Simulation summary

hydroxylated α-cristobalite SiO2(101) (single silanols, 4.9 OH/nm²), band of the bend of OH bonded to Si (mixed with the Si-O stretch of OH bonded to Si; one mode per cell) at the reacting site before the step O-HfCl3* + MeOH → O-HfCl2(OMe)* + HCl (earlier: HfCl4 binds at O-H and loses Cl as HCl), 1.6 nm² cell by PBEsol (remark: not checked against measurements; rough, from few k-points) => integrated IR absorption intensity per cell, summed over both in-plane polarisations 210 km/mol